DFT results

- B3-type ZnO with Be at 41.7% cation-site occupancy, zero stress, one Zn28Be20O48 special quasirandom structure (SQS): r2SCAN+rVV10 (remark: not checked against measurements) total energy difference with respect to the wurtzite phase -9.6 meV per formula unit
- zinc blende Al0.67Sc0.33N with In on 2.08% of the cation sites, stress-free, one quasi-random Al31Sc16InN48 cell: r2SCAN+rVV10 (remark: not checked against measurements) total energy difference with respect to the wurtzite phase 99.9 meV per formula unit
- zinc blende GaN with Sb on 25% of the cation sites, stress-free, one quasi-random Ga36Sb12N48 cell: DFT-LDA (remark: not checked against measurements) total energy difference with respect to the wurtzite phase 31.9 meV per formula unit
- B3-type GaN with Gd at 50% cation-site occupancy, zero stress, one Ga24Gd24N48 special quasirandom structure (SQS): r2SCAN+rVV10 (remark: not checked against measurements) total energy difference with respect to the wurtzite phase 123.9 meV per formula unit
- Sc-alloyed layered hexagonal AlN (buckling fixed at zero) with an overall Sc cation fraction of 41.7% and doped and undoped layers alternating along the c axis, Al28Sc20N48 cell at its equilibrium lattice parameters: DFT-LDA (remark: not checked against measurements) total energy difference with respect to the wurtzite phase 31.6 meV per formula unit
- rocksalt-structured Al0.75Sc0.25N with substitutional Si (6.25% of cation sites) and charge-compensating cation vacancies (2.08% of cation sites), zero stress, one Al32Sc12Si3N48 special quasirandom structure (SQS): r2SCAN meta-GGA (remark: the same calculation in r2SCAN+rVV10 missed its lab check) total energy difference with respect to the wurtzite phase 225.8 meV per formula unit
- zinc blende AlN, stress-free: r2SCAN meta-GGA (remark: not checked against measurements) total energy difference with respect to the wurtzite phase 48.3 meV per formula unit
- magnesium and hafnium co-doped zinc blende AlN, 8.33 at.% Mg and 8.33 at.% Hf on the cation sublattice, zero stress, one Al40Mg4Hf4N48 special quasirandom structure (SQS): r2SCAN meta-GGA (remark: not checked against measurements) total energy difference with respect to the wurtzite phase 53.8 meV per formula unit
- nonpolar layered hexagonal GaN in which the layers are held flat, beryllium substitutes for 6.25% of the cations and 2.08% of the nitrogen sites are left empty to compensate, zero stress, one Ga45Be3N47 special quasirandom structure (SQS): HSE06 on r2SCAN+rVV10 geometries (remark: not checked against measurements) total energy difference with respect to the wurtzite phase 449.5 meV per formula unit
- Al0.75Sc0.25N in the flat-layer P6_3/mmc-type hexagonal structure (planarity imposed), with Ca on 2.08% and Zr on 2.08% of cation sites, zero stress, one Al34Sc12ZrCaN48 special quasirandom structure (SQS): DFT (PBEsol) (remark: not checked against measurements) total energy difference with respect to the wurtzite phase 74.9 meV per formula unit
- Zn+V co-substituted rocksalt AlN (cation-site fractions: 4.17% Zn, 2.08% V), zero stress, one Al45Zn2VN48 special quasirandom structure (SQS): DFT-LDA (remark: the same calculation in r2SCAN+rVV10 missed its lab check) total energy difference with respect to the wurtzite phase 211.0 meV per formula unit
- rock salt Zn0.67Mg0.33O with uncompensated vacancies on 6.25% of the O sites, zero stress, one Zn32Mg16O45 special quasirandom structure (SQS): DFT (PBEsol) (remark: the same calculation in r2SCAN+rVV10 missed its lab check) total energy difference with respect to the wurtzite phase 95.4 meV per formula unit
- nonpolar layered hexagonal Al0.75Sc0.25N with its layers held flat and zinc substituting for 8.33% of the cations and oxygen for 8.33% of the anions, zero stress, one Al32Sc12Zn4N44O4 special quasirandom structure (SQS): HSE06 on r2SCAN+rVV10 geometries (remark: not checked against measurements) total energy difference with respect to the wurtzite phase 131.6 meV per formula unit
- zinc blende GaN with Y on 41.7% of the cation sites, stress-free, one quasi-random Ga28Y20N48 cell: HSE06 on r2SCAN+rVV10 geometries (remark: not checked against measurements) total energy difference with respect to the wurtzite phase 87.5 meV per formula unit
- halite-type Al0.75Sc0.25N with lanthanum replacing 4.17% of the host cations, zero stress, one Al34Sc12La2N48 special quasirandom structure (SQS): r2SCAN meta-GGA (remark: the same calculation in r2SCAN+rVV10 missed its lab check) total energy difference with respect to the wurtzite phase 324.0 meV per formula unit
- GaN in the flat-layer P6_3/mmc-type hexagonal structure (planarity imposed), with Zn on 4.17% and Zr on 4.17% of cation sites, zero stress, one Ga44Zn2Zr2N48 special quasirandom structure (SQS): HSE06 on r2SCAN+rVV10 geometries (remark: not checked against measurements) total energy difference with respect to the wurtzite phase 426.9 meV per formula unit
- layered hexagonal Ga0.75Sc0.25N doped with 8.33 cat% B, held flat, zero stress, one Ga32Sc12B4N48 special quasirandom structure (SQS): DFT (PBEsol) (remark: not checked against measurements) total energy difference with respect to the wurtzite phase 237.0 meV per formula unit
- B3-type ZnO with Mg at 25% cation-site occupancy, zero stress, one Zn36Mg12O48 special quasirandom structure (SQS): r2SCAN+rVV10 (remark: not checked against measurements) total energy difference with respect to the wurtzite phase 21.5 meV per formula unit
- B3-type ZnO with Be at 8.33% cation-site occupancy, zero stress, one Zn44Be4O48 special quasirandom structure (SQS): DFT (PBEsol) (remark: not checked against measurements) total energy difference with respect to the wurtzite phase 12.3 meV per formula unit
- vacancy-compensated Zr-doped AlN in the layered hexagonal phase, kept flat, with 12.5% Zr and 4.17% vacancies per cation site, zero stress, one Al40Zr6N48 special quasirandom structure (SQS): DFT-LDA (remark: not checked against measurements) total energy difference with respect to the wurtzite phase 108.7 meV per formula unit
- GaN in the flat-layer P6_3/mmc-type hexagonal structure (planarity imposed), with Sr on 8.33% and Zr on 8.33% of cation sites, zero stress, one Ga40Sr4Zr4N48 special quasirandom structure (SQS): DFT (PBEsol) (remark: not checked against measurements) total energy difference with respect to the wurtzite phase 353.7 meV per formula unit
- layered hexagonal (held flat) AlN with Ca on 8.33% of the cation sites and Zr on 8.33% of the cation sites, stress-free, one quasi-random Al40Ca4Zr4N48 cell: r2SCAN meta-GGA (remark: not checked against measurements) total energy difference with respect to the wurtzite phase 204.7 meV per formula unit
- B3-type AlN with B at 16.7% cation-site occupancy, zero stress, one Al40B8N48 special quasirandom structure (SQS): DFT-LDA (remark: not checked against measurements) total energy difference with respect to the wurtzite phase 19.7 meV per formula unit
- B3-type ZnO with Cd at 8.33% cation-site occupancy, zero stress, one Zn44Cd4O48 special quasirandom structure (SQS): DFT (PBEsol) (remark: not checked against measurements) total energy difference with respect to the wurtzite phase 14.0 meV per formula unit